Computed values

TiTa3O6 [R-3, no. 148] by HSE06 → high-frequency dielectric constant 7.86, optical index n 2.80, Δn 0.233, below-gap reflectance 0.225, electronic polarizability αe 21.7 Å³ per formula unit